Computed values

transition-state theory on ωB97M-V//r2SCAN+rVV10 gives bis(ethylbenzene)molybdenum adsorbed on a full inhibitor layer of (dimethylamino)trimethylsilane (bound by SiMe3(NMe2) + H* → SiC3H9* + C2H7N; 2.8 per nm²), less one molecule per cell, on amorphous SiO2 with 4.1 OH per nm² (1.45 nm² cell) (remark: not checked against measurements; one patch of a glass that a learned potential made; the slab has a lower form; with estimated vibrations) an Arrhenius E_des for intact molecular desorption at 250 °C of 0.88 eV, a lg(k_des/s⁻¹), molecular desorption, T = 150 °C of 8.0, a lg(k_des/s⁻¹), molecular desorption, T = 250 °C of 10.0 and a lg(k_des/s⁻¹), molecular desorption, T = 350 °C of 11.3.